The cell's unreacted Si-H bonds (9, held in place) around the step H* + H* → H2(g) (at two bonded surface atoms (Ge-H and Ge-H)) on Si(110) covered with adsorbed H (1.3 nm² supercell) was studied in PBEsol Born charges (remark: not checked against measurements; rough, from few k-points), where its summed infrared intensity of their stretches (before the step, field normal to the surface) equals 69 km/mol.